formula  case  functional  remark  energy of the parent bulk crystal relative to the bulk monoclinic (P21/c) phase [meV per cation]
a free-standing (011) film of 6 cation layers cut from polar orthorhombic (Pca21) Hf0.5Zr0.5O2  polar axis c, Hf and Zr in alternate planes, bare  PBEsol on r2SCAN+rVV10 geometries  not checked against measurements  55.2
freestanding (001)-oriented HfO2 thin film 6 cation layers thick, cut from the ferroelectric orthorhombic Pca2_1 phase  [001] polar axis, 1×2 in-plane cell, 1 F⁻ per 52 Å² cell added to the positive side, each paired with one F replacing O on the negative side  one-shot HSE06 on r2SCAN+rVV10 orbitals and geometries  not checked against measurements  71.9
freestanding (011)-oriented ZrO2 thin film 8 cation layers thick, cut from the ferroelectric orthorhombic Pca2_1 phase  bulk P along [001], NH3 surface density of 3 per 38 Å² on each of the two faces  PBEsol on r2SCAN+rVV10 geometries  not checked against measurements  52.3